DFT results

PBE0@PBE predicts that orthorhombic MgCdZn2O4 in No. 38 (sheared by +2.25% between the [001] and [010] axes) has a calculated smallest direct gap of 3.045 eV.